Simulation summary

hydroxylated (-111) surface of monoclinic HfO2 with 2.3 terminal OH/nm² and 2.3 bridging OH/nm², gain peak (mostly the antisymmetric C-H stretch of CH3 bonded to In; the lower in wavenumber of 2 such) in the infrared difference spectrum (after less before, reacting groups only, field normal to the surface, 20 cm-1 line width) of the step O-H* + InMe3 → O-InMe2* + CH4, cell area 1.3 nm² by r2SCAN+rVV10 (remark: such values missed their lab check in r2SCAN+rVV10; noisy force constants; the product may have lower forms) => harmonic frequency 3086 cm⁻¹